Computed values

low-density non-crystalline InGaZnO4 (mass density 5.24 g/cm³), O atom (bonded to 3 In; 3.18 Å from the defect) at interstitial H (charge -1; as a hydroxyl; nearest metals Zn at 2.5 Å, In at 2.7 Å, In at 2.7 Å, Zn at 3.1 Å and In at 3.3 Å) | HSE06 on r²SCAN geometries (remark: such values missed their lab check; a learned potential made the glass; it may ionize in a larger cell; metals trap two of the electrons, and in HSE06 such forms are almost never as stable as charge +1; includes a lasting rearrangement of the glass) | ¹⁷O QCC (C_Q) 5.58 MHz
amorphous multicomponent oxide with In, Ga and Zn cations in a mole ratio of 2:2:1, O atom (bonded to 3 In and 1 Zn; 3.22 Å from the defect) at interstitial H (charge -1; as H on metal; nearest metals Ga at 1.8 Å, Zn at 1.9 Å, In at 2.0 Å, Ga at 3.3 Å and Zn at 3.7 Å) | LAK on r²SCAN geometries (remark: such values missed their lab check; a learned potential made the glass; usually not the lowest form at this charge) | ¹⁷O QCC (C_Q) -1.97 MHz
Ga2O3 (amorphous), O atom (bonded to 3 Ga; 3.01 Å from the defect) at interstitial H (charge +1; as a hydroxyl; nearest metals Ga at 2.4 Å, Ga at 2.6 Å, Ga at 2.6 Å, Ga at 3.1 Å and Ga at 3.4 Å) | LAK on r²SCAN geometries (remark: such values missed their lab check; a learned potential made the glass; includes a lasting rearrangement of the glass) | ¹⁷O QCC (C_Q) 4.70 MHz
amorphous In-Zn mixed oxide with a molar In-to-Zn ratio of 5:1, O atom (bonded to 3 In; 2.77 Å from the defect) at an O vacancy (charge +2; the missing O was bonded to 3 In; nearest metals In at 2.0 Å, In at 2.3 Å, In at 2.7 Å, In at 3.2 Å and In at 3.3 Å) | LAK on r²SCAN geometries (remark: such values missed their lab check; a learned potential made the glass) | ¹⁷O QCC (C_Q) 3.84 MHz
amorphous multicomponent oxide with In, Ga and Zn cations in a mole ratio of 1:3:6, O atom (bonded to 1 In, 1 Ga and 1 Zn; 2.76 Å from the defect) at an O vacancy holding one H (charge +1; as H on metal; the missing O was bonded to 1 In, 1 Ga and 2 Zn; nearest metals Ga at 1.9 Å, Zn at 2.0 Å, Zn at 2.4 Å, In at 2.8 Å and Zn at 3.6 Å) | HSE06 on r²SCAN geometries (remark: such values missed their lab check; a learned potential made the glass) | ¹⁷O QCC (C_Q) 4.53 MHz
amorphous multicomponent oxide with In, Ga and Zn cations in a mole ratio of 1:3:2, O atom (bonded to 1 In and 2 Ga; 3.95 Å from the defect) at an O vacancy (charge +2; the missing O was bonded to 2 In and 1 Ga; nearest metals Ga at 2.0 Å, Ga at 2.4 Å, In at 2.4 Å, In at 3.0 Å and Ga at 3.0 Å) | HSE06 on r²SCAN geometries (remark: such values missed their lab check; a learned potential made the glass; includes a lasting rearrangement of the glass) | ¹⁷O QCC (C_Q) 4.94 MHz
amorphous In-Zn mixed oxide with a molar In-to-Zn ratio of 1:3, O atom (bonded to 1 In and 3 Zn; 3.02 Å from the defect) at an O vacancy holding one H (charge +1; as H on metal; the missing O was bonded to 2 In and 2 Zn; nearest metals In at 2.1 Å, Zn at 2.2 Å, In at 2.5 Å, Zn at 2.7 Å and Zn at 2.7 Å) | HSE06 on r²SCAN geometries (remark: such values missed their lab check; a learned potential made the glass) | ¹⁷O QCC (C_Q) 1.13 MHz
amorphous In-Ga-Zn oxide (In:Ga:Zn = 5:1:6), O atom (bonded to 2 In and 2 Zn at 2.02 to 2.20 Å), defect-free, quenched sample 4 | HSE06 on r²SCAN geometries (remark: such values missed their lab check; a learned potential made the glass) | ¹⁷O QCC (C_Q) -3.67 MHz
amorphous Ga-Zn mixed oxide with a molar Ga-to-Zn ratio of 5:1, O atom (bonded to 3 Ga at 1.84 to 2.15 Å), sample 1, generated by quenching, no defect introduced | HSE06 on r²SCAN geometries (remark: such values missed their lab check; a learned potential made the glass) | ¹⁷O QCC (C_Q) 6.09 MHz
amorphous multicomponent oxide with In, Ga and Zn cations in a mole ratio of 2:1:1, O atom (bonded to 3 In and 1 Zn at 2.04 to 2.23 Å), sample 6, generated by quenching, no defect introduced | HSE06 on r²SCAN geometries (remark: such values missed their lab check; a learned potential made the glass) | ¹⁷O QCC (C_Q) -1.95 MHz
amorphous In-Ga-Zn oxide (In:Ga:Zn = 3:1:1), O atom (bonded to 2 In and 1 Ga; 3.91 Å from the defect) at an O vacancy holding one H (charge -1; as H on metal; the missing O was bonded to 2 In and 1 Zn; nearest metals Ga at 1.1 Å, Zn at 1.8 Å, Zn at 2.0 Å, In at 3.3 Å and Zn at 3.4 Å) | HSE06 on r²SCAN geometries (remark: such values missed their lab check; a learned potential made the glass; it may ionize in a larger cell; metals trap two of the electrons, and in HSE06 such forms are almost never as stable as charge +1) | ¹⁷O QCC (C_Q) 5.67 MHz
amorphous In-Zn mixed oxide with a molar In-to-Zn ratio of 1:1, O atom (bonded to 2 In and 2 Zn at 2.00 to 2.29 Å), sample 4, generated by quenching, no defect introduced | r2SCAN (remark: such values missed their lab check; a learned potential made the glass) | ¹⁷O QCC (C_Q) -2.56 MHz | η (EFG) 0.74
amorphous In-Ga mixed oxide with a molar In-to-Ga ratio of 1:1, O atom (bonded to 1 In and 2 Ga; 3.02 Å from the defect) at an O vacancy holding one H (charge +1; as H on metal; the missing O was bonded to 1 In and 2 Ga; nearest metals Ga at 1.8 Å, In at 2.0 Å, Ga at 2.7 Å, Ga at 3.0 Å and In at 3.2 Å) | r2SCAN (remark: such values missed their lab check; a learned potential made the glass; the sign means little, as η is near 1) | ¹⁷O QCC (C_Q) 3.59 MHz | η (EFG) 0.92
amorphous In-Ga-Zn oxide (In:Ga:Zn = 3:1:2), O atom (bonded to 3 Ga at 1.87 to 2.01 Å), defect-free, quenched sample 3 | r²SCAN with semicore states (remark: such values missed their lab check; a learned potential made the glass) | ¹⁷O QCC (C_Q) 5.08 MHz
amorphous multicomponent oxide with In, Ga and Zn cations in a mole ratio of 1:2:1, O atom (bonded to 1 In and 2 Zn; 3.38 Å from the defect) at interstitial H (charge -1; as a hydroxyl; nearest metals Zn at 2.5 Å, Zn at 2.5 Å, Zn at 2.5 Å, Ga at 3.2 Å and Ga at 3.2 Å) | r2SCAN (remark: such values missed their lab check; a learned potential made the glass; metals trap two of the electrons, and in HSE06 such forms are almost never as stable as charge +1; includes a lasting rearrangement of the glass) | ¹⁷O QCC (C_Q) 4.98 MHz | η (EFG) 0.21
amorphous In-Zn oxide (In:Zn = 1:5), O atom (bonded to 4 Zn; 3.40 Å from the defect) at interstitial H (charge -1; as a hydroxyl; nearest metals Zn at 2.4 Å, Zn at 2.5 Å, Zn at 2.5 Å, Zn at 2.6 Å and Zn at 2.7 Å) | LAK on r²SCAN geometries (remark: such values missed their lab check; a learned potential made the glass; metals trap two of the electrons, and in HSE06 such forms are almost never as stable as charge +1; includes a lasting rearrangement of the glass) | ¹⁷O QCC (C_Q) -2.03 MHz
amorphous multicomponent oxide with In, Ga and Zn cations in a mole ratio of 4:2:3, O atom (bonded to 2 In, 1 Ga and 1 Zn; to 2 In and 1 Zn without the defect; 3.60 Å from the defect) at interstitial H (charge -1; as a hydroxyl; nearest metals In at 2.3 Å, In at 2.5 Å, Zn at 2.5 Å, In at 2.6 Å and In at 2.8 Å) | HSE06 on r²SCAN geometries (remark: such values missed their lab check; a learned potential made the glass; metals trap two of the electrons, and in HSE06 such forms are almost never as stable as charge +1) | ¹⁷O QCC (C_Q) 2.12 MHz
In2O3 (amorphous), O atom (bonded to 4 In; 3.40 Å from the defect) at an O vacancy (charge 0; the missing O was bonded to 3 In; nearest metals In at 1.5 Å, In at 1.8 Å, In at 3.0 Å, In at 3.6 Å and In at 3.7 Å) | r2SCAN (remark: such values missed their lab check; a learned potential made the glass) | ¹⁷O QCC (C_Q) -3.84 MHz | η (EFG) 0.66
amorphous In-Ga mixed oxide with a molar In-to-Ga ratio of 3:1, O atom (of a hydroxyl; neighbours Ga at 2.12 Å (which has 5 O), In at 2.23 Å (5 O), In at 2.25 Å (5 O); H at 0.989 Å; 0.99 Å from the defect) at interstitial H (charge +1; as a hydroxyl; nearest metals In at 2.4 Å, Ga at 2.6 Å, In at 2.7 Å, In at 2.9 Å and Ga at 3.2 Å) | LAK on r²SCAN geometries (remark: such values missed their lab check; a learned potential made the glass) | ¹⁷O QCC (C_Q) -4.54 MHz | η (EFG) 0.38
amorphous multicomponent oxide with In, Ga and Zn cations in a mole ratio of 2:1:3, O atom (bonded to 1 In, 1 Ga and 1 Zn; 2.79 Å from the defect) at an O vacancy holding one H (charge -1; as H on metal; the missing O was bonded to 2 In, 1 Ga and 1 Zn; nearest metals In at 2.1 Å, Zn at 2.1 Å, Ga at 2.1 Å, In at 2.2 Å and Zn at 3.3 Å) | LAK on r²SCAN geometries (remark: such values missed their lab check; a learned potential made the glass; metals trap two of the electrons, and in HSE06 such forms are almost never as stable as charge +1; includes a lasting rearrangement of the glass) | ¹⁷O QCC (C_Q) 4.31 MHz
amorphous multicomponent oxide with In, Ga and Zn cations in a mole ratio of 2:1:2, O atom (bonded to 1 In and 2 Zn; 3.34 Å from the defect) at an O vacancy (charge 0; the missing O was bonded to 1 In, 1 Ga and 1 Zn; nearest metals Ga at 1.5 Å, Zn at 1.6 Å, In at 2.2 Å, Zn at 3.3 Å and Zn at 3.4 Å) | r2SCAN (remark: such values missed their lab check; a learned potential made the glass) | ¹⁷O QCC (C_Q) 3.42 MHz | η (EFG) 0.42
amorphous multicomponent oxide with In, Ga and Zn cations in a mole ratio of 1:1:2, O atom (bonded to 1 In, 2 Ga and 1 Zn at 1.88 to 2.11 Å), sample 4, generated by quenching, no defect introduced | r2SCAN (remark: such values missed their lab check; a learned potential made the glass) | ¹⁷O QCC (C_Q) 3.21 MHz | η (EFG) 0.35
amorphous Ga-Zn mixed oxide with a molar Ga-to-Zn ratio of 1:5, O atom (bonded to 1 Ga and 2 Zn; to 4 Zn without the defect; 2.33 Å from the defect) at an O vacancy holding two H (charge +2; as one H on metal and a hydroxyl; the missing O was bonded to 2 Ga and 1 Zn; nearest metals Ga at 1.4 Å, Zn at 1.9 Å, Ga at 2.3 Å, Zn at 3.6 Å and Zn at 3.6 Å) | r2SCAN (remark: such values missed their lab check; a learned potential made the glass; includes a lasting rearrangement of the glass; the sign means little, as η is near 1) | ¹⁷O QCC (C_Q) 5.02 MHz | η (EFG) 0.91
amorphous multicomponent oxide with In, Ga and Zn cations in a mole ratio of 2:3:1, O atom (bonded to 2 In, 1 Ga and 1 Zn at 1.86 to 2.25 Å), sample 2, generated by quenching, no defect introduced | r²SCAN with semicore states (remark: such values missed their lab check; a learned potential made the glass) | ¹⁷O QCC (C_Q) 3.18 MHz
amorphous multicomponent oxide with In, Ga and Zn cations in a mole ratio of 10:1:1, O atom (bonded to 3 In; 3.75 Å from the defect) at interstitial H (charge -1; as a hydroxyl; nearest metals Ga at 2.4 Å, In at 2.8 Å, In at 3.0 Å, In at 3.1 Å and In at 3.1 Å) | LAK on r²SCAN geometries (remark: such values missed their lab check; a learned potential made the glass; metals trap two of the electrons, and in HSE06 such forms are almost never as stable as charge +1; includes a lasting rearrangement of the glass) | ¹⁷O QCC (C_Q) 4.59 MHz
amorphous multicomponent oxide with In, Ga and Zn cations in a mole ratio of 1:1:4, O atom (bonded to 1 Ga and 2 Zn at 1.84 to 1.95 Å), sample 3, generated by quenching, no defect introduced | r²SCAN with semicore states (remark: such values missed their lab check; a learned potential made the glass) | ¹⁷O QCC (C_Q) 4.71 MHz